1. γ-polytype InSe (R3m) where Zn occupies 2% of the In sites, dopant density 3.4 × 10²⁰ cm⁻³, bulk layered crystal, periodic array of neutral dopants, site beside 3 Se and 1 In (in its layer's lower half, along z), at the undoped r2SCAN+rVV10 lattice, site symmetry 3m: r2SCAN+rVV10 (remark: not checked against measurements; another form is close in energy, and other methods may prefer it) average distance from Zn to its nearest neighbors 2.518 Å, shortest Zn nearest-neighbor distance 2.477 Å, length of the longest bond between zinc and its nearest neighbours 2.643 Å, distance of Zn from the ideal lattice position 0.15 Å, average nearest-neighbor distance of the replaced atom in the undoped crystal 2.680 Å, mean normal strain (ε_xx + ε_yy + ε_zz)/3 on freeing the cell -0.233 %